r2SCAN run on ZrIrCuAl (space group P42/mmc) finished: R(589 nm) = 56.80 %, 589 nm refractive index = 3.244, imaginary refractive index (589 nm) = 3.467, 193 nm refractive index = 1.776, imaginary refractive index (193 nm) = 2.567
PBEsol run on alpha-TiAu finished: R(589 nm) = 58.09 %, 589 nm refractive index = 3.534, imaginary refractive index (589 nm) = 3.629, 193 nm refractive index = 1.241, imaginary refractive index (193 nm) = 2.254
PBEsol run on Ba2RuPbS6 (space group P4/mmm) finished: R(589 nm) = 24.87 %, 589 nm refractive index = 1.825, imaginary refractive index (589 nm) = 1.317, 193 nm refractive index = 1.516, imaginary refractive index (193 nm) = 1.563
r2SCAN run on TiIrSi (space group Pnma) finished: R(589 nm) = 51.01 %, 589 nm refractive index = 3.651, imaginary refractive index (589 nm) = 2.860, 193 nm refractive index = 1.899, imaginary refractive index (193 nm) = 2.188
PBEsol run on Ag2ZnSnSeTe3 (space group Cm), on the lattice of Ag2ZnSnSTe3 finished: R(589 nm) = 30.09 %, 589 nm refractive index = 3.234, imaginary refractive index (589 nm) = 0.760, 193 nm refractive index = 1.415, imaginary refractive index (193 nm) = 2.167
r2SCAN run on MgSn3C (space group Pm-3m) finished: R(589 nm) = 90.76 %, 589 nm refractive index = 0.804, imaginary refractive index (589 nm) = 5.617, 193 nm refractive index = 0.379, imaginary refractive index (193 nm) = 1.958
PBEsol run on V2Ag5 (space group I4/mmm) finished: R(589 nm) = 66.20 %, 589 nm refractive index = 2.243, imaginary refractive index (589 nm) = 4.003, 193 nm refractive index = 1.024, imaginary refractive index (193 nm) = 1.604
rev-vdW-DF2 run on rhombohedral graphite (C) finished: R(589 nm) = 28.12 %, 589 nm refractive index = 2.578, imaginary refractive index (589 nm) = 1.243, 193 nm refractive index = 0.938, imaginary refractive index (193 nm) = 0.428 [expt.: C (diamond, Fd-3m): refractive index 2.4173 (298 K, type I)]
TPSS run on Cr (space group Im-3m), -1% biaxial strain in the (001) plane finished: R(589 nm) = 65.01 %, 589 nm refractive index = 4.825, imaginary refractive index (589 nm) = 4.607, 193 nm refractive index = 0.614, imaginary refractive index (193 nm) = 2.257 [expt.: unstrained Cr (Im-3m): refractive index 3.1 (at 630 nm)]
MS-PBEl run on Au5Sn (space group R32), +1.5% shear strain between [0001] and [1-100] finished: R(589 nm) = 68.92 %, 589 nm refractive index = 1.790, imaginary refractive index (589 nm) = 3.905, 193 nm refractive index = 1.615, imaginary refractive index (193 nm) = 1.736
GW (G0W0@PBE) run on Ca3Ga2O6 (space group I4/mmm) finished: R(589 nm) = 9.405 %, 589 nm refractive index = 1.885, imaginary refractive index (589 nm) = 0.000, 193 nm refractive index = 2.180, imaginary refractive index (193 nm) = 0.236
PBEsol run on MnIn12 (space group Im-3), at 3 GPa finished: R(589 nm) = 82.37 %, 589 nm refractive index = 2.070, imaginary refractive index (589 nm) = 6.127, 193 nm refractive index = 0.204, imaginary refractive index (193 nm) = 1.973
HSE06+BSE run on chalcopyrite-type CuPN2, -1.6% uniaxial strain along [001] finished: R(589 nm) = 17.16 %, 589 nm refractive index = 2.415
HSE06+BSE run on SiC (space group P3m1), +0.75% shear strain between [11-20] and [0001] finished: R(589 nm) = 21.61 %, 589 nm refractive index = 2.737 [expt.: unstrained SiC (phase not stated): refractive index 2.67 (at 589 nm)]
HSE06+BSE run on LaYbH2O4 (space group Pm), -2.4% biaxial strain in the (100) plane finished: R(589 nm) = 11.36 %, 589 nm refractive index = 2.017
G0W0+BSE run on Pb2HfSnO6 (space group P4/mmm) finished: R(589 nm) = 20.23 %, 589 nm refractive index = 2.635
PBEsol run on TiW2Mn (space group P4/nmm), -1.2% biaxial strain in the (001) plane finished: R(589 nm) = 59.73 %, 589 nm refractive index = 4.204, imaginary refractive index (589 nm) = 3.831, 193 nm refractive index = 1.137, imaginary refractive index (193 nm) = 3.142
SCAN+rVV10 run on In2AlP3 (space group C2/m) finished: R(589 nm) = 50.35 %, 589 nm refractive index = 3.938, imaginary refractive index (589 nm) = 2.710, 193 nm refractive index = 1.113, imaginary refractive index (193 nm) = 2.457
PBEsol run on CaNbVO6 (space group Cm) (remark: doubtful: two programs disagree under PBEsol) finished: R(589 nm) = 20.05 %, imaginary refractive index (193 nm) = 1.390
r²SCAN-L run on La2PdAs2 (space group P63/mmc), at 1.5 GPa finished: R(589 nm) = 36.67 %, 589 nm refractive index = 3.307, imaginary refractive index (589 nm) = 1.530, 193 nm refractive index = 1.636, imaginary refractive index (193 nm) = 2.130
AK13 run on L12 Pd3Sn, +1.5% biaxial strain in the (111) plane finished: R(589 nm) = 67.88 %, 589 nm refractive index = 2.708, imaginary refractive index (589 nm) = 4.469, 193 nm refractive index = 1.307, imaginary refractive index (193 nm) = 1.657
PBEsol run on Pt5Al6 (space group Immm) finished: R(589 nm) = 56.99 %, 589 nm refractive index = 2.350, imaginary refractive index (589 nm) = 3.261, imaginary refractive index (193 nm) = 1.774
r2SCAN run on TiAg3 (space group Fm-3m) finished: R(589 nm) = 43.14 %, 589 nm refractive index = 2.764, imaginary refractive index (589 nm) = 2.297, 193 nm refractive index = 1.167, imaginary refractive index (193 nm) = 2.084
GW (G0W0@HSE06) run on GeCl3 (space group R-3), at 1 GPa (remark: doubtful: the result may owe much to the strain of another method's geometry) finished: R(589 nm) = 6.896 %, 589 nm refractive index = 1.712, 193 nm refractive index = 2.030, imaginary refractive index (193 nm) = 0.000
PBEsol run on Pt2Si3 (space group P6_3/mmc), +1% uniaxial strain along [11-20] finished: R(589 nm) = 48.51 %, 589 nm refractive index = 2.975, imaginary refractive index (589 nm) = 2.704, imaginary refractive index (193 nm) = 2.055
PBEsol run on MnNiZn6 (space group I4/mmm), at 12 GPa finished: R(589 nm) = 54.66 %, 589 nm refractive index = 2.328, imaginary refractive index (589 nm) = 3.076, 193 nm refractive index = 1.030, imaginary refractive index (193 nm) = 2.242
LAK run on pyrochlore Bi2Ir2O7 finished: R(589 nm) = 10.98 %, 589 nm refractive index = 1.970, imaginary refractive index (589 nm) = 0.178, 193 nm refractive index = 1.629, imaginary refractive index (193 nm) = 1.808
r²SCAN+D3(BJ) run on Ni5AlSe2 (space group I4/mmm), +1.5% biaxial strain in the (001) plane finished: R(589 nm) = 56.97 %, 589 nm refractive index = 2.766, imaginary refractive index (589 nm) = 3.395, 193 nm refractive index = 1.696, imaginary refractive index (193 nm) = 1.532
r2SCAN run on Sb4GaN4As (space group I-4m2), on the lattice of In4GaN4As finished: R(589 nm) = 47.75 %, 589 nm refractive index = 2.497, imaginary refractive index (589 nm) = 2.624, 193 nm refractive index = 1.787, imaginary refractive index (193 nm) = 1.763
rev-vdW-DF2 run on AgSbS2 (space group Pma2) finished: R(589 nm) = 55.98 %, imaginary refractive index (589 nm) = 3.311, 193 nm refractive index = 1.299, imaginary refractive index (193 nm) = 1.773
PBEsol run on Hg2Ge2SeS (space group P2_1/m) finished: R(589 nm) = 58.27 %, 589 nm refractive index = 3.947, imaginary refractive index (589 nm) = 3.655, 193 nm refractive index = 0.923, imaginary refractive index (193 nm) = 1.876
HSE06 run on Ba2ZnSeO6 (space group Fm-3m) finished: R(589 nm) = 15.50 %, 589 nm refractive index = 2.246, imaginary refractive index (589 nm) = 0.307, 193 nm refractive index = 2.269, imaginary refractive index (193 nm) = 0.224